Computed values

formula  theory  depth of the (+/−) level [eV]  defect correlation energy U [eV]
Al23Ga25N48:Sn at a strain of −1%  VASP (PBEsol, Makov-Payne)  -0.247  0.579
Al36Ga12N48:Sn at a strain of +2%  Ours   (r²SCAN, Freysoldt)  0.103  -0.0527
Al42Ga6N48 doped with sulfur  Ours   (r²SCAN, Freysoldt)  -0.168  0.445
Al30Ga18N48:Ge at a strain of +1%  VASP (PBEsol, Makov-Payne)  -0.354  0.801